Simulation summary

compound  space group  theory  bulk modulus B [GPa]
Heusler LiAg₂In  -  DFT (r2SCAN)  70
MgSb₂  Immm  r²SCAN+rVV10  57
LaCeN₂  R3̄m  DFT (r2SCAN)  120
MnGa₇Si₈O₂₈  P1  DFT (r2SCAN)  128
Bi7CrSi8O28  P1  DFT (r2SCAN)  91
Pd₂Cu₅  Cmmm  r²SCAN+rVV10  178
Zr₅Pb₂C₃  R3̄m  DFT (r2SCAN)  139
Ca₆HfO₈  Fm3̄m  DFT (r2SCAN)  109
Th₂Ga  I4/mcm  r²SCAN+rVV10  75
WRh₇  C2/m  DFT (r2SCAN)  289
Nb₃Si₂  P4/mbm  DFT (r2SCAN)  203
LuCu₄Al₈  I4/mmm  DFT (r2SCAN)  116
Mn₆AlGe  P4/mmm  r²SCAN+rVV10  123
Mg₂HfTa₃N₆  P6₃/mcm  DFT (r2SCAN)  277
LiCaBi  Pnma  r²SCAN+rVV10  35
KLuO₂  R3̄m  DFT (r2SCAN)  96
Ni8Co3Ge(PO4)8  P1  r²SCAN+U  103
monoclinic gadolinium oxyorthosilicate  -  r²SCAN+rVV10  144
MnPd5  Cmmm  DFT (r2SCAN)  170
MnZr(BO₃)₂  R3̄  r²SCAN+U  146
LiY₃Te₄  I4/mmm  r²SCAN+rVV10  58
OsPt₁₅B₁₆  Cm  DFT (r2SCAN)  202
KRu2P2  I4/mmm  DFT (r2SCAN)  55
Li₁₂Mo₅O₁₇  P1̄  DFT (r2SCAN)  107
Pd₂Cu₃  R3̄m  DFT (r2SCAN)  172
Fe₅B₃  I4/mcm  DFT (r2SCAN)  228
beta-hafnium nitride chloride  -  r²SCAN+rVV10  59
barium manganite  Pm3̄m  r²SCAN+U  170
CdZn3S4  P-43m  r²SCAN+rVV10  76
Er2PdGa3  Cm  DFT-PBEsol  97
Ta₂V₃Si₃  I4cm  DFT (r2SCAN)  215
ThCuIn  F-43m  DFT-PBEsol  93